First-principles data

At the r2SCAN level, monoclinic Y2Mo2Si2C [C2/m] shows a nearest neighbours (Mo–C) of 2.00 Å, a nearest neighbours (Si–Si) of 2.47 Å and a nearest neighbours (Y–C) of 2.60 Å.
According to r2SCAN, orthorhombic BaPtAl [Pnma] has a unscreened plasma energy of free electrons of 2.95 eV, a least unscreened plasma energy over polarisations of 2.39 eV, a lowest plasmon of 9.86 eV, a plasmonic quality −ε1/ε2 at 633 nm of 0.40, a sunlight absorbed by an opaque piece of 41 % and a daylight through a 10 nm film of 34 %.
At the r2SCAN + spin-orbit coupling level, cubic MoMn2Co [Fm-3m] shows an orbital moments (spins along a, Mo) of -0.007 μB, an orbital moments (spins along a, Mn) of 0.009 μB and an orbital moments (spins along a, Co) of 0.050 μB.
At the r2SCAN level, orthorhombic MgPd2Si [Cmcm] shows a nearest neighbours (Pd–Si) of 2.44 Å and a nearest neighbours (Mg–Pd) of 2.82 Å.
At the r2SCAN+rVV10 level, orthorhombic ZnPt(NH3)4(C2O4)2·4H2O [Immm] shows an electron mass (along a) of 14 m_e and an electron mass (along b) of 21 m_e.
At the r2SCAN+rVV10 level, triclinic C19H17NS2 [P-1] shows a distance to the next valence band of 0.01 eV.
At the r2SCAN+rVV10 level, 1T-zirconium(IV) selenide [P-3m1] shows an electron mass (in the ab plane) of 0.43 m_e and an electron mass (along c) of 1.4 m_e.
At the r2SCAN+rVV10 level, La6Si2BiTe3 [C2/m] shows a wavelength (dip in reflectance) of 630 nm and a reflectance (dip in reflectance) of 31 %.
According to r2SCAN+U, orthorhombic MgV4O10 [Amm2] has an elastic constant (C44) of 4.2 GPa, an elastic constant (C55) of 16.2 GPa and an elastic constant (C66) of 58.5 GPa.
According to r2SCAN, orthorhombic TaV14W [Cmmm] has a states at Fermi level with spin-orbit coupling of 1.27 per eV per atom and a cohesive energy with spin-orbit coupling of 5.00 eV/atom.
According to r2SCAN+U, Mg3Ti9O20 [P1] has a mean Bader basin volume (Mg) of 4.7 Å³, a mean Bader basin volume (Ti) of 7.3 Å³ and a mean Bader basin volume (O) of 14.4 Å³.
According to r2SCAN, trigonal SrZrV2O8 [P-3m1] has an electron mass (in the ab plane) of 1.1 m_e and an electron mass (along c) of 4.0 m_e.
At the r2SCAN+rVV10 level, rhombohedral BaScTe2 [R-3m] shows a states at Fermi level with spin-orbit coupling of 0.60 per eV per atom.
According to r2SCAN+rVV10, monoclinic ordered Ba0.25Sr0.25Ca0.5Se [P2/m] has a distance to the next valence band of 0.01 eV.
At the r2SCAN level, monoclinic Ag2Au6Sn [C2/m] shows a mean interband ε2 from 800 to 2500 nm of 46.
According to r2SCAN+rVV10 shifted to the HSE06 gap, rhombohedral TlYCl6 [R-3] has a refractive index at long wavelengths of 1.97, an electronic permittivity of 3.87, a refractive index at 589 nm of 2.05, a birefringence at long wavelengths of 0.001, a birefringence at 589 nm of 0.004 and a Abbe number of 15.
According to r2SCAN, orthorhombic NbO(PO4) (niobyl phosphate) [Pnma] has a calculated least direct gap of 3.78 eV.
At the r2SCAN level, hexagonal MgRu6As4 [P-6m2] shows a wavelength (dip in reflectance) of 480 nm and a reflectance (dip in reflectance) of 43 %.
At the r2SCAN level, rhombohedral Bi6O8F [R-3] shows a colour CIELAB (L*) of 44, a colour CIELAB (a*) of -5, a colour CIELAB (b*) of -3 and a colour CIELAB (C*) of 6.
According to r2SCAN shifted to the HSE06 gap, tetragonal Rb2TlSbO4 [I-4] has a refractive index at 589 nm (across c) of 1.94 and a refractive index at 589 nm (along c) of 1.88.
At the r2SCAN level, hexagonal La3Rh2In4 [P-6] shows an interband ε2 (0.5 eV) of 60, an interband ε2 (0.75 eV) of 39, an interband ε2 (1 eV) of 22, an interband ε2 (1.25 eV) of 24, an interband ε2 (1.5 eV) of 25 and an interband ε2 (2 eV) of 24.
According to r2SCAN, orthorhombic Y3CP [Cmcm] has an elastic constant (C11) of 200 GPa, an elastic constant (C12) of 51.1 GPa, an elastic constant (C13) of 48.6 GPa, an elastic constant (C22) of 127 GPa, an elastic constant (C23) of 63.4 GPa and an elastic constant (C33) of 176 GPa.
According to r2SCAN, tetragonal Ca2NiRh3Si4 [P-4m2] has a states at the Fermi level per eV per atom of its element (Ca 3d) of 0.43, a states at the Fermi level per eV per atom of its element (Ni 3d) of 0.61, a states at the Fermi level per eV per atom of its element (Rh 4d) of 0.58 and a states at the Fermi level per eV per atom of its element (Si 3p) of 0.50.
At the r2SCAN+U shifted to the HSE06 gap level, orthoferrite EuFeO3 shows a calculated onset above band gap of 0.12 eV, an onset of direct absorption at 10 per μm of 2.54 eV, a direct absorption at 589 nm of 0.00 per μm and an efficiency of an ideal solar cell 0.5 μm thick by direct absorption of 12.9 %.